Calculations on the isolated neutral Na–Ge diatomic system (unrestricted formalism, lowest electronic state obtained) with scalar-relativistic MP2 (remark: unlike r2SCAN's) yield a net number of unpaired electrons at 1 Å of 3, a net number of unpaired electrons at 1.1 Å of 3 and a net number of unpaired electrons at 1.2 Å of 3.
With transition-state theory on r2SCAN+rVV10, we obtain for a single Al adatom at a B step (with a triangular microfacet), with In in every second site of its edge, of Al(111) (remark: this method missed its lab check on barriers; the adatom is metastable, as it's lower once it enters or rearranges the surface; the added element's arrangement is assumed) a rate constant k(25 °C) per path for terrace hops of 1.1e+11 s⁻¹.
With RPBE, we obtain for Zn migration by the vacancy mechanism in rock-salt TiN [Fm-3m] (path: the lowest for long-range travel, on Ti's site, paired with a vacancy of Ti) (remark: a rival form or path lies close; not checked against measurements) a lowest eigenvalue of the saddle-point elastic dipole tensor relative to the orientation-averaged ground state (positive for lattice expansion) of 4.5 eV, an intermediate principal value of the saddle-point elastic dipole tensor relative to the orientation-averaged ground state (positive = expansive) of 10.1 eV and a largest principal value of the saddle-point elastic dipole tensor relative to the orientationally averaged ground-state dipole tensor (positive for lattice expansion) of 21.6 eV.
With ωB97M-V/SMD//B3LYP-D4, we obtain for the second intermediate in the aqueous cleavage of the Si-N bond of Si(NH2)2F-NHSiH3 (a cluster model of silicon nitride) by H3PO4 with H3O⁺ (3 further explicit waters, etchant at 1 mol/L, its parts already together, associative path; at this point: adduct) a Wiberg bond index of the Si–N bond to the leaving group of 0.83, a charge of the central Si in Knizia's intrinsic atomic orbital scheme of 1.85 e, a net atomic charge of the leaving N from IAO population analysis of -1.19 e and a bond order (Wiberg) of the new Si–O linkage of 0.62.
With LAK on r2SCAN geometries, we obtain for a Ga atom (bonded to 4 O at 1.84 to 1.93 Å) in amorphous In-Ga oxide (In:Ga = 1:1) (defect-free, quenched sample 1) (remark: such values missed their lab check; a learned potential made the glass) a ⁷¹Ga quadrupolar coupling constant C_Q of -19.9 MHz.
Calculations on a C substitutional on S in zincblende cadmium(II) sulfide [F-43m] (using elemental reference phases for the atomic chemical potentials) with rev-vdW-DF2 with HSE06 band edges (remark: not checked against measurements) yield a formation energy ΔE_f with the Fermi level at the center of the bandgap of 6.32 eV and a most stable charge state with the Fermi level at midgap of 0.00 e.
Calculations on the gas-phase reaction AlHCl2 → AlCl2 + H with PBE0-D3(BJ) (remark: not checked against measurements) yield an enthalpy of reaction at 298 K of 331.0 kJ/mol and a ΔS_rxn (298 K, 1 bar) of 116 J/(mol K).
Calculations on CH2NH2* dissociation to CHNH2* + H* on the (110) face of the γ phase of TiAl, Al-terminated with r2SCAN+rVV10//rev-vdW-DF2 (remark: the same calculation in rev-vdW-DF2 missed its lab check; the slab's lower magnetic state isn't used) yield a forward activation barrier from the adsorbed reactant of 0.97 eV.
With LAK on r2SCAN geometries, we obtain for an In atom (bonded to 6 O; 3.40 Å from the defect) at interstitial H (charge -1; as a hydroxyl; nearest metals In at 2.5 Å, In at 2.6 Å, In at 2.6 Å, In at 2.7 Å and In at 3.0 Å) in amorphous In-Zn oxide (In:Zn = 5:1) (remark: such values missed their lab check, which had only other elements; a learned potential made the glass; it may ionize in a larger cell; metals trap two of the electrons, and in HSE06 such forms are almost never as stable as charge +1; includes a lasting rearrangement of the glass) a ¹¹⁵In C_Q of 219 MHz.
With RPBE//rev-vdW-DF2, we obtain for SiH3SiH(a) → SiH3(a) + SiH(a) at the Si-terminated Mo5Si3(110) surface (remark: the saddle is mainly another motion than the bond's breaking) a forward activation barrier from the adsorbed reactant of 0.62 eV.
Calculations on the gas-phase dissociative electron attachment e⁻ + SnMe(OH) → Sn(OH) + CH3⁻ with r2SCAN-D4//ωB97X-D3(BJ) (remark: not checked against measurements) yield a thermochemical threshold E_th(0 K) of 2.40 eV.
With B2GP-PLYP-D3(BJ)//ωB97X-D3(BJ), we obtain for gaseous SiCpF3 (name: (cyclopentadienyl)trifluorosilane) (remark: not checked against measurements; the ion is at best metastable) an EA (adiabatic) of -0.32 eV and a vertical detachment energy of the anion of 2.08 eV.